First-principles data

Calculations on SiGe (No. 8) (at 3 GPa) with DFT-PBE yield a maximum distance from Ge to its first-shell neighbors of 2.471 angstrom and a ΔV/V of -3.979 %. With DFT-r2SCAN, we obtain for KCsGe<sub>2</sub>Br<sub>6</sub> (No. 6) (-3% uniaxial strain along [100]) a maximum distance from Ge to its first-shell neighbors of 2.498 angstrom and an average transverse strain of 1.039 %. With DFT-PBEsol, we obtain for Pd3NiGe4 (Pm) (at 2.5 GPa) a maximum distance from Ge to its first-shell neighbors of 2.822 angstrom and a ΔV/V of -1.619 %. Calculations on GeSi<sub>3</sub>O<sub>8</sub> (No. 71) (-1.5% biaxial strain in the (001) plane) with DFT-PBEsol yield a maximum distance from Ge to its first-shell neighbors of 1.888 angstrom and a perpendicular strain ε<sub>⊥</sub> along the (001) normal of 0.467 %. With DFT-PBEsol, we obtain for Pb2GeSiO8 (Cmm2) (+0.5% biaxial strain in the (010) plane) a maximum distance from Ge to its first-shell neighbors of 1.995 angstrom and a perpendicular strain ε<sub>⊥</sub> along the (010) normal of -0.196 %. With rev-vdW-DF2, we obtain for Ge8SSe4Te3 (Pm) (+3% uniaxial strain along [010]) a maximum distance from Ge to its first-shell neighbors of 3.096 angstrom and an average transverse strain of -1.067 %. With DFT-PBEsol, we obtain for W5Ge4Si6 (Cm) (+1% biaxial strain in the (001) plane) a maximum distance from Ge to its first-shell neighbors of 2.769 angstrom and a perpendicular strain ε<sub>⊥</sub> along the (001) normal of -0.386 %. Calculations on Sn<sub>2</sub>HfGeO<sub>8</sub> (No. 47) (-1.6% biaxial strain in the (100) plane) with DFT-PBEsol yield a maximum distance from Ge to its first-shell neighbors of 1.987 angstrom and a perpendicular strain ε<sub>⊥</sub> along the (100) normal of 1.152 %. Calculations on SnGeN2 (Ima2) (-0.5% biaxial strain in the (001) plane) with DFT-PBE yield a maximum distance from Ge to its first-shell neighbors of 1.919 angstrom and a perpendicular strain ε<sub>⊥</sub> along the (001) normal of 0.204 %. With DFT-PBE, we obtain for GeSi<sub>5</sub>N<sub>8</sub> (No. 6) (+1% uniaxial strain along [010]) a maximum distance from Ge to its first-shell neighbors of 1.847 angstrom and an average transverse strain of -0.183 %. Calculations on Sn5Ge11 (Pm) (-0.8% biaxial strain in the (001) plane) with DFT-r2SCAN yield a maximum distance from Ge to its first-shell neighbors of 2.663 angstrom and a perpendicular strain ε<sub>⊥</sub> along the (001) normal of 0.283 %. With DFT-PBE, we obtain for W<sub>4</sub>GeSi<sub>7</sub> (No. 6) (+1.6% biaxial strain in the (001) plane) a maximum distance from Ge to its first-shell neighbors of 2.714 angstrom and a perpendicular strain ε<sub>⊥</sub> along the (001) normal of -0.534 %.